hybrid DFT (HSE06) predicts that double perovskite RuLa₂LiO₆ has a calculated VBM–CBM gap of 2.27 eV.
r2SCAN+D4 gives K3Na2AuO2Te (P-4m2) (+2% biaxial strain in the (001) plane) a V/N of 27.4 A^3/atom.
MACE-MPA-0 (machine-learned potential) predicts that the Ru-Ag-Co compound Ru₂Ag₂Co (R3m) has a V/N of 14.9 A^3/atom.
r2SCAN+rVV10 gives the Zr-Cu-Ni-Sn compound Zr₄Cu₃Ni₅Sn₄ (P4̄3m) (on the lattice of Zr4Ni5Ag3Sn4) a calculated VBM–CBM gap of 0.00 eV.
DFT (r2SCAN) predicts that Zr6GaP2 (P-62m) has a calculated VBM–CBM gap of 0.00 eV.
r2SCANh predicts that Zn2In2S2Se3 (P-3m1) has a calculated min. direct gap of 1.223 eV.
DFT (r2SCAN) gives In2B3N5 (I-4m2) an electron effective mass of 0.23 m0.
DFT-PBEsol gives the Mo-Ir-Rh-Ni compound Mo₄IrRhNi₂ (P4/mmm) a bulk modulus B0 of 288 GPa.
MACE-MPA-0 (machine-learned potential) predicts that the zirconium tungsten niobium carbide ZrWNbC₃ (P3m1) has a C44 of 201.2 GPa, a Poisson's ratio (Hill) of 0.289, a vL (polycrystal) of 7.550 km s⁻¹, a shear sound speed (polycrystalline) of 4.115 km s⁻¹ and a Debye temperature from elastic wave velocities of 605.0 K.
optB88-vdW predicts that Ba5BiAsO2 (Cm) has a calculated min. direct gap of 1.319 eV.
PET-OMAD-S (machine-learned potential) predicts that Ag₃NaC₄N₄S₄ (P1) has a ΔHf of 0.12 eV per atom.
B3PW91 gives C₂H₅Cl (P2₁/c) (at 3 GPa) a calculated VBM–CBM gap of 7.38 eV.
WC predicts that the calcium niobium oxide Ca₂NbO₄ (I4/mmm) has a calculated VBM–CBM gap of 0.00 eV.
hybrid DFT (HSE06) predicts that NpAsS (P4/nmm) (+1% biaxial strain in the (001) plane) has an electronic density of states near the Fermi level (within about 0.2 eV) of 0.252 states/eV per atom, a near-EF spin polarization of 46.53 % and a maximum local spin moment of 3.491 μB.
rVV10 predicts that ErOF (R3̄m) has a magnetization M of 1.00 μB/atom.
r2SCAN+D3(BJ) gives In5Ga3Se7S (P3m1) (at 2 GPa) a V/N of 25.7 A^3/atom.
DFT (r2SCAN) gives ZnCd₅SSe₅ (P3m1) (-3% biaxial strain in the (0001) plane, other dimensions held) a reciprocal of the direction-averaged inverse hole effective mass of 0.309 m0 and an average in-plane stress (tensile positive) of -3.943 GPa.
DFT-PBEsol predicts that CuGdOSe (P4/nmm) has a GH of 41.37 GPa, an E_VRH of 107.7 GPa, a C11 of 185.3 GPa, a C12 of 55.07 GPa, a C13 of 61.37 GPa and a C33 of 109.8 GPa.
HISS predicts that the hafnium zirconium platinum germanide HfZr₂Pt₄Ge₄ (Immm) has an electronic density of states near the Fermi level (within about 0.4 eV) of 0.201 states/eV per atom.
DFT-PBEsol gives half-Heusler PtTiGe (F4̄3m) (+2.4% biaxial strain in the (110) plane) (remark: doubtful) an electron effective mass of 0.51 m0.
SevenNet-l3i5 (machine-learned potential) gives the magnesium niobium sulfide Mg₃Nb₂S₈ (C2/m) a GH of 18.56 GPa, an E_VRH of 49.65 GPa, a Poisson's ratio (Hill) of 0.338, a vL (polycrystal) of 5.115 km s⁻¹, a shear sound speed (polycrystalline) of 2.532 km s⁻¹ and a Debye temperature from elastic wave velocities of 298.7 K.
SevenNet-l3i5 (machine-learned potential) predicts that the niobium molybdenum chromium carbide NbMoCr₂C₂ (Pm) (remark: without LO-TO splitting) has a highest optical phonon frequency at Γ of 717 cm-1.
SOGGA predicts that the manganese iron magnesium nitride MnFe₂MgN (P4/mmm) has an electronic density of states near the Fermi level (within about 0.2 eV) of 0.797 states/eV per atom, a near-EF spin polarization of -26.61 %, a GH of 112.0 GPa, an E_VRH of 283.4 GPa, a C11 of 345.4 GPa and a C12 of 110.3 GPa.
PBEsol+DMFT gives D03 Fe₃Si (-4.5% uniaxial strain along [111]) a max. long-lived d moment (PM state) of 2.251 μB and a largest instantaneous d-electron local moment of 2.546 μB.
DFT-PBEsol gives the yttrium scandium thallium selenide YScTl₂Se₄ (P2/m) a bulk modulus B0 of 47 GPa.
G0W0+BSE gives the strontium scandium niobium oxide Sr₂ScNbO₆ (I4/m) a lowest direct exciton binding energy of 0.772 eV and a refractive index n at 589 nm with electron-hole interaction of 2.154.
DFT (r2SCAN) predicts that Y2Ga2Ge2N (I4/mmm) has a V/N of 18.8 A^3/atom.
MACE-MPA-0 (machine-learned potential) gives YGe₃O₆H₃ (R3m) a V/N of 15.5 A^3/atom.
rVV10 gives C₁₀H₈Br₂Cl₂N₂Pd (P1̄) (at 1 GPa) (remark: without LO-TO splitting) a highest optical phonon frequency at Γ of 3158 cm-1.
DFT (r2SCAN) gives Pt₆GeSi₂ (Fmmm) a cell length a of 5.598 Å, a cell length b of 6.055 Å, a c lattice constant of 16.83 Å, a ρ_calc of 15.12 g/cm3, an average nearest-neighbour interatomic distance of 2.484 Å and a minimum first-shell coordination distance d_min of Si of 2.478 Å.
DFT (r2SCAN) predicts that the Co-Ni-Sn compound Co₅NiSn₆ (Cmmm) has a calculated VBM–CBM gap of 0.00 eV.
r2SCAN-L gives the Mn-Cu-Ga compound MnCu₂Ga (P4/mmm) (remark: not the ground state; doubtful: it relaxed to a cell whose proportions differ from the given one's by over 8%) a magnetization M of 0.75 μB/atom.